Computed values

Q: What does rev-vdW-DF2 give for acetone adsorbed on Ir(111), with a quarter layer of O in fcc hollows (2×2) (coverage 0.98 per nm², intact)?
A: The shortest interfacial O-Ir bond, adsorbate O to substrate Ir is 2.13 Å.

Task: estimate the RPBE result for atomic O adsorbed on the clean IrO₂(110) surface (coverage 0.83 per nm²) (remark: the thin slab distorts).
Answer: shortest interfacial O-Ir bond, adsorbate O to substrate Ir 1.78 Å